Calculated properties

## surface reaction HCO* → CO* + H* on the Si-terminated MnP-type RhSi(011) surface (axes b < a < c)
harmonic transition-state theory on RPBE//rev-vdW-DF2 results
log10 of the forward rate constant in s⁻¹ (200 °C): 7.7
log10 of the forward rate constant in s⁻¹ (300 °C): 8.8
log10 of the forward rate constant in s⁻¹ (400 °C): 9.5
log10 of the backward rate constant in s⁻¹ (300 °C, per site at unit coverages): 4.2